| crystal | space group | system | theory | remark | result | experiment |
|---|---|---|---|---|---|---|
| MnCo2Ni | Pmm2 | neutral Co vacancy (next to 6 Co, 4 Mn and 2 Ni), 32-atom cell, from the pure elements | DFT-r2SCAN | doubtful: it includes the strain energy of another functional's geometry | formation energy E_f 1.5 eV | - |
| Ti₂Cl₃Br₃ | - | ruthenium on the titanium site in a sheet, 1 out of 8 | RPBE | doubtful | vacuum work function 5.0 eV | - |
| SnSi₂Ge₃ | P3m1, trigonal | bismuth on the silicon site (site 2 of 2), 1 out of 8 | DFT-PBE | - | a 4.164 Å; c 10.16 Å; doped-site bond distance d_avg, averaged over the 4 nearest neighbours 2.782 Å; volumetric strain based on volume per atom 3.945 % | - |
| TaNbN | P31m, trigonal | oxygen on the nitrogen site (site 2 of 2), 1 out of 9 | LAK | - | average DOS within approximately ±0.4 eV of the Fermi level 0.399 states/eV per atom | - |
| Nb₂WCN₂ | P3m1, trigonal | - | PET-OMAD-S (machine-learned potential) | - | lowest optical phonon frequency at Γ (imaginary shown as negative) 144.4 cm⁻¹ | - |
| Cs₂GeCl₆ (caesium hexachlorogermanate) | Fm3̄m, cubic | neutral native cesium interstitial, 36-atom supercell, referenced to the pure elements | SevenNet-l3i5 (machine-learned potential) | - | formation energy E_f -1.9 eV | - |
| Zn2HfSnO6 | R3 | Au substituting for Zn (site 2 of 2), 12.5% Au | DFT-PBEsol | doubtful | theoretical max. energy gap near E_F 1.296 eV | - |
| TiSb₂ (titanium diantimonide) | I4/mcm, tetragonal | neutral missing titanium atom, Ti-rich limit, 24-atom supercell | DFT-r2SCAN | - | formation energy E_f 2.1 eV | - |
| Ga₃AsSb₂ | P3m1, trigonal | - | PW91 | doubtful | average DOS within approximately ±0.4 eV of the Fermi level 0.057 states/eV per atom | - |
| rock-salt SnSe | Fm-3m | - | DFT-r2SCAN | - | E_f -0.4 eV atom⁻¹ | SnSe (Pnma): formation enthalpy = -88.7 kJ/mol (298.15 K) |
| C15 LaIr₂ | - | - | DFT-PBE | - | a 7.736 Å | a = 7.688 Å (C15 Cu2Mg type) |
| PdTaNbSe6 | Cm | sheet, 1 layer | rVV10 | - | E_f -0.5 eV atom⁻¹ | - |